{"compound": "CH3CH(CH3)NC(CH3)NC(CH3)CH3 adsorbed on Al/Ni-terminated NiAl(110)", "method": "rev-vdW-DF2", "closest C(ads)–Ni(surf) contact [Å]": 2.08, "closest N(ads)–Al(surf) contact [Å]": 1.97, "closest N(ads)–Ni(surf) contact [Å]": 2.14, "length of the longest C-C bond within the adsorbed species [Å]": 1.54, "longest C–N bond in the adsorbed species [Å]": 1.51}
{"compound": "CH2CH on Ni(111)", "method": "rev-vdW-DF2", "closest C(ads)–Ni(surf) contact [Å]": 1.89, "closest H(ads)–Ni(surf) contact [Å]": 1.77, "longest C–H bond in the adsorbed species [Å]": 1.16, "C–C bond length in the adsorbate [Å]": 1.42}
{"compound": "CH3N(CH)CHCHN(CH2)CH2* on the Ni-terminated δ-Ni2Si(100) surface (axes b < a < c)", "method": "rev-vdW-DF2", "closest C(ads)–Ni(surf) contact [Å]": 1.86, "longest C–N bond in the adsorbed species [Å]": 1.47, "C–C bond length in the adsorbate [Å]": 1.42}